{"formula": "trigonal AlGaInP3", "sg": "P3m1", "xc": "RPBE", "remark": "doubtful: it includes the strain energy of another functional's geometry", "formation energy from the elements [eV atom⁻¹]": -0.39}
{"formula": "wurtzite AlN", "sg": "P63mc", "xc": "revTPSS", "computed minimum direct band gap [eV]": 4.132, "experimental value": "band gap = 6.2 eV (2H, direct)"}